Computed values

Within r2SCAN meta-GGA, Sr2LuAsO6 (C2/m, No. 12) is found to have a r2SCAN high-frequency relative permittivity of 3.89.

Within r2SCAN meta-GGA, CsAuO2 (Cmcm) is found to have a r2SCAN high-frequency relative permittivity of 3.36.

zinc aluminum sulfide (ZnAl2S4) (Fd-3m, No. 227) was studied in r2SCAN meta-GGA, where its r2SCAN high-frequency relative permittivity equals 5.81.

cesium strontium hydride (CsSrH3) (Pm-3m, No. 221) was studied in r2SCAN meta-GGA, where its r2SCAN high-frequency relative permittivity equals 3.03.

Within r2SCAN meta-GGA, LiSO3F (P6_3, No. 173) is found to have a r2SCAN high-frequency relative permittivity of 1.73.

cesium mercury tantalum oxide (Cs2HgTa2O7) (Imm2, No. 44) was studied in r2SCAN meta-GGA, where its r2SCAN high-frequency relative permittivity equals 4.48.

cesium copper scandium chloride (Cs2CuScCl6) (Fm-3m, No. 225) was studied in r2SCAN meta-GGA, where its r2SCAN high-frequency relative permittivity equals 3.76.

InGaTe2 (P-3m1) was studied in r2SCAN meta-GGA, where its r2SCAN high-frequency relative permittivity equals 7.95.

ThHfTi2O8 (I-4) was studied in r2SCAN meta-GGA, where its r2SCAN high-frequency relative permittivity equals 5.10.

Within r2SCAN meta-GGA, zincblende MgSe is found to have a r2SCAN high-frequency relative permittivity of 4.24. Experiment gives MgSe (rock salt, Fm-3m) an electronic permittivity of 5.9.

LuP3O9 (R32) was studied in r2SCAN meta-GGA, where its r2SCAN high-frequency relative permittivity equals 2.03.

tetragonal CsAuCl3 perovskite (I4/mmm) was studied in r2SCAN meta-GGA, where its r2SCAN high-frequency relative permittivity equals 6.16.

Rb2PtI2Cl4 (I4/mmm, No. 139) was studied in r2SCAN meta-GGA, where its r2SCAN high-frequency relative permittivity equals 4.56.

cesium thallium lanthanum fluoride (CsTl2LaF6) (P-3m1, No. 164) was studied in r2SCAN meta-GGA, where its r2SCAN high-frequency relative permittivity equals 2.74.

LiBO2 (Cmc2_1, No. 36) was studied in r2SCAN meta-GGA, where its r2SCAN high-frequency relative permittivity equals 2.43.

Within r2SCAN meta-GGA, AlB3O6 (C2, No. 5) is found to have a r2SCAN high-frequency relative permittivity of 2.44.

potassium calcium chloride (KCaCl3) (Cmcm, No. 63) was studied in r2SCAN meta-GGA, where its r2SCAN high-frequency relative permittivity equals 2.58.

TaO2Cl (Cmcm, No. 63) was studied in r2SCAN meta-GGA, where its r2SCAN high-frequency relative permittivity equals 4.17.

Within r2SCAN meta-GGA, potassium titanium oxide (K2Ti2O5) (C2/m, No. 12) is found to have a r2SCAN high-frequency relative permittivity of 3.34.

Within r2SCAN meta-GGA, tetragonal LaOF is found to have a r2SCAN high-frequency relative permittivity of 3.37.

sulvanite Cu3NbS4 (P-43m) was studied in r2SCAN meta-GGA, where its r2SCAN high-frequency relative permittivity equals 6.29.

Within r2SCAN meta-GGA, orthorhombic SiP2 (Pnma, No. 62) is found to have a r2SCAN high-frequency relative permittivity of 7.85.

BeB2O4 (R-3, No. 148) was studied in r2SCAN meta-GGA, where its r2SCAN high-frequency relative permittivity equals 2.91.

Within r2SCAN meta-GGA, tetragonal BiOI is found to have a r2SCAN high-frequency relative permittivity of 6.86.

Within r2SCAN meta-GGA, magnesium titanium oxide (Mg2TiO4) (Imma, No. 74) is found to have a r2SCAN high-frequency relative permittivity of 3.56.

IrTeBr (P3m1) was studied in r2SCAN meta-GGA, where its r2SCAN high-frequency relative permittivity equals 9.13.

Within r2SCAN meta-GGA, raspite-type PbWO4 is found to have a r2SCAN high-frequency relative permittivity of 4.71. Experimentally, PbWO4 (I41/a) has an electronic permittivity of 4.3 (single crystal, in the basal plane, 293 K, infrared reflectivity oscillator fit).

Within r2SCAN meta-GGA, niobium bromide (NbBr4) (C2/m, No. 12) is found to have a r2SCAN high-frequency relative permittivity of 5.28.

YAlTe3 (R3m) was studied in r2SCAN meta-GGA, where its r2SCAN high-frequency relative permittivity equals 8.13.

Within r2SCAN meta-GGA, lithium hafnium nitride (Li2HfN2) (P-3m1, No. 164) is found to have a r2SCAN high-frequency relative permittivity of 6.43.

Li2GeO3 (Cmc2_1, No. 36) was studied in r2SCAN meta-GGA, where its r2SCAN high-frequency relative permittivity equals 2.86.

rubidium oxide (Rb2O) (P-6, No. 174) was studied in r2SCAN meta-GGA, where its r2SCAN high-frequency relative permittivity equals 3.34.